r²SCAN on HSE06 geometries gives the complex formed by a Cl atom occupying an O lattice site and an O vacancy (Cl_O–V_O) in baddeleyite (zirconium dioxide) (charge +2, spin 1/2, on the O site with 3 Zr at a mean 2.09 Å and the O site with 3 Zr at a mean 2.09 Å, about C1 symmetry, nucleus: Zr with 6 O at 2.03 to 2.29 Å and 1 Cl at 2.55 Å, 6.07 Å from the atom with the most spin) (remark: not checked against measurements) a quadrupole interaction constant eQV_zz/h for zirconium-91 of -37.9 MHz.
PBEsol on HSE06 geometries gives Al on Hf's site next to Ta on Hf's site in HfZrO4 (space group Pc) (polar orthorhombic phase, Hf and Zr in alternate (001) planes, charge -1, spin 1/2, about C1 symmetry, nucleus: Zr with 7 O at 2.02 to 2.31 Å, 3.43 Å from the atom with the most spin) (remark: not checked against measurements) a quadrupole interaction constant eQV_zz/h for zirconium-91 of -27.8 MHz.